DFT results

rhombohedral Mn3WO6 [R-3, No. 148], gap: HSE06, wavelength: 589, thickness: 500 | r2SCAN with independent particles and HSE06's gap, at 589 nm | index of refraction at λ = 589 nm (if hν is below the direct bandgap) 2.56 | birefringence at 589 nm (if below the direct band gap) 0.033
Ruddlesden-Popper barium orthoplumbate, gap: HSE06, wavelength: 589, thickness: 500 | r2SCAN with independent particles and HSE06's gap, at 589 nm | index of refraction at λ = 589 nm (if hν is below the direct bandgap) 2.196 | birefringence at 589 nm (if below the direct band gap) 0.102
monoclinic InNb3O9 [P2_1, No. 4], gap: own, wavelength: 589, thickness: 500 | r2SCAN+rVV10 with independent particles and r2SCAN+rVV10's gap, at 589 nm | index of refraction at λ = 589 nm (if hν is below the direct bandgap) 2.53 | birefringence at 589 nm (if below the direct band gap) 0.020
orthorhombic CdBeS2 [Pna2_1, No. 33], gap: HSE06, wavelength: 589, thickness: 500 | r2SCAN with independent particles and HSE06's gap, at 589 nm | index of refraction at λ = 589 nm (if hν is below the direct bandgap) 2.38 | birefringence at 589 nm (if below the direct band gap) 0.059
geikielite (MgTiO3) [R-3], gap: HSE06, wavelength: 589, thickness: 500 | r2SCAN with independent particles and HSE06's gap, at 589 nm | index of refraction at λ = 589 nm (if hν is below the direct bandgap) 2.09 | birefringence at 589 nm (if below the direct band gap) 0.180
gamma-Ca2SiO4 [Pnma], gap: HSE06, wavelength: 589, thickness: 500 | r2SCAN with independent particles and HSE06's gap, at 589 nm | index of refraction at λ = 589 nm (if hν is below the direct bandgap) 1.668 | birefringence at 589 nm (if below the direct band gap) 0.008
tetragonal Ba2HfO4 [I4/mmm, No. 139], gap: HSE06, wavelength: 589, thickness: 500 | r2SCAN with independent particles and HSE06's gap, at 589 nm | index of refraction at λ = 589 nm (if hν is below the direct bandgap) 2.001 | birefringence at 589 nm (if below the direct band gap) 0.041
trigonal BaCo2(PO4)2 [P-3, No. 147], gap: own, wavelength: 589, thickness: 500 | r2SCAN+U with independent particles and r2SCAN+U's gap, at 589 nm | index of refraction at λ = 589 nm (if hν is below the direct bandgap) 1.682 | birefringence at 589 nm (if below the direct band gap) 0.016
orthorhombic Ca2BiO2(AsO4) [Cmc2_1, No. 36], gap: own, wavelength: 589, thickness: 500 | r2SCAN with independent particles and r2SCAN's gap, at 589 nm | index of refraction at λ = 589 nm (if hν is below the direct bandgap) 2.01 | birefringence at 589 nm (if below the direct band gap) 0.104
orthorhombic Bi2TiO5 [Cmc2_1, No. 36], gap: HSE06, wavelength: 589, thickness: 500 | r2SCAN with independent particles and HSE06's gap, at 589 nm | index of refraction at λ = 589 nm (if hν is below the direct bandgap) 2.24 | birefringence at 589 nm (if below the direct band gap) 0.030
Sr2AlTaO6 [P4/mmm], gap: own, wavelength: 589, thickness: 500 | r2SCAN with independent particles and r2SCAN0's gap, at 589 nm | index of refraction at λ = 589 nm (if hν is below the direct bandgap) 1.948 | birefringence at 589 nm (if below the direct band gap) 0.056
Sr4Ta6O19 [I23], gap: HSE06, wavelength: 589, thickness: 500 | r2SCAN with independent particles and HSE06's gap, at 589 nm | index of refraction at λ = 589 nm (if hν is below the direct bandgap) 2.03 | birefringence at 589 nm (if below the direct band gap) 0.000
orthorhombic barium indate (Ba2In2O5) [Ima2, No. 46], gap: own, wavelength: 589, thickness: 500 | r2SCAN with independent particles and r2SCANh's gap, at 589 nm | index of refraction at λ = 589 nm (if hν is below the direct bandgap) 2.06 | birefringence at 589 nm (if below the direct band gap) 0.095
rock-salt CaO [Fm-3m], gap: G0W0, wavelength: 589, thickness: 500 | r2SCAN with independent particles and G0W0's gap, at 589 nm | index of refraction at λ = 589 nm (if hν is below the direct bandgap) 1.78 | birefringence at 589 nm (if below the direct band gap) 0.000